Computed values

Within PBEsol on HSE06 geometries, Pt on Si's site next to Te on Si's site in diamond cubic Si (Fd-3m) (charge +1, spin 1/2, about Cs symmetry, nucleus: Te with 3 Si at 2.57 Å and 1 Pt at 2.59 Å, part of the defect, 2.59 Å from the atom with the most spin) is found to have a Voronoi spin population of the atom of 0.017 electrons. B on C's site next to Ge on Si's site in 4H-SiC (P63mc) (4H polytype, charge +1, spin 1, on the hexagonal site of Si and the quasi-cubic site of C, about C1 symmetry, nucleus: Si with 3 C at 1.87 to 1.89 Å and 1 B at 1.99 Å, 1.99 Å from the atom with the most spin) was studied in HSE (remark: the ground state is unsure), where its Voronoi spin population of the atom equals 0.084 electrons, its s-orbital spin population in the atom's PAW sphere equals -0.001 electrons, its net p-electron spin within the atom's projector augmented-wave sphere equals 0.045 electrons and its d-orbital spin population in the atom's PAW sphere equals 0.020 electrons. S on O's site next to interstitial O in alpha-quartz SiO2 (P3221) (charge -1, spin 1/2, about C1 symmetry, nucleus: Si with 4 O at 1.59 to 1.64 Å, 2.89 Å from the atom with the most spin) was studied in r2SCAN on HSE06 geometries (remark: this charge is never the stable one), where its Voronoi spin population of the atom equals -0.004 electrons. Within r2SCAN on HSE06 geometries, substitutional Tc on the Si site in beta-Si$_3$N$_4$ (charge 0, spin 1/2, about Cs symmetry, nucleus: Si with 4 N at 1.71 to 1.75 Å, 3.27 Å from the atom with the most spin, mean of 2 alike) is found to have a Voronoi spin population of the atom of 0.007 electrons. Si on Hf's site next to Ti on Hf's site in HfO2 (Pca21) (charge +1, spin 1/2, about C1 symmetry, nucleus: Hf with 7 O at 2.00 to 2.58 Å, 2.58 Å from the atom with the most spin) was studied in r2SCAN on HSE06 geometries (remark: a lower, rearranged state exists; the electron may be partly the host's own), where its Voronoi spin population of the atom equals -0.004 electrons. A pair made of substitutional F on the O site and substitutional Ta on the Hf site in HfZrO$_4$ (Pc) (polar orthorhombic phase, Hf and Zr in alternate (001) planes, charge -1, spin 1/2, on the O site with 2 Hf and 2 Zr at a mean 2.19 Å, about C1 symmetry, nucleus: Zr with 6 O at 1.99 to 2.29 Å and 1 F at 2.33 Å, 3.88 Å from the atom with the most spin) was studied in HSE (remark: this charge is never the stable one), where its Voronoi spin population of the atom equals 0.012 electrons, its s-orbital spin population in the atom's PAW sphere equals 0.002 electrons and its d-orbital spin population in the atom's PAW sphere equals 0.010 electrons. Within HSE, substitutional Pd on the Sn site in rutile SnO$_2$ (P4$_2$/mnm) (charge +1, spin 1/2, about C2v symmetry, nucleus: Sn with 6 O at 2.02 to 2.27 Å, 2.27 Å from the atom with the most spin, mean of 2 alike) is found to have a Voronoi spin population of the atom of -0.005 electrons, a s-orbital spin population in the atom's PAW sphere of -0.002 electrons, a net p-electron spin within the atom's projector augmented-wave sphere of -0.004 electrons and a d-orbital spin population in the atom's PAW sphere of -0.002 electrons. Within r2SCAN on HSE06 geometries, Si on La's site in hexagonal La2O3 (P-3m1) (charge 0, spin 1/2, about Cs symmetry, nucleus: La with 7 O at 2.37 to 2.84 Å, 3.92 Å from the atom with the most spin) (remark: this charge is never the stable one; probably depends on the cell's size) is found to have a Voronoi spin population of the atom of 0.047 electrons.